First-principles data

monoclinic K2CdCl4 (C2/m) was studied in PBEsol+D3(BJ) (remark: doubtful), where its hole eff. mass (directional harmonic avg.) equals 1.332 m_0.
MgBeMn2Te4 (Cm) (+1.5% uniaxial strain along [010]) was studied in r²SCAN (remark: doubtful), where its hole eff. mass (directional harmonic avg.) equals 0.778 m_0.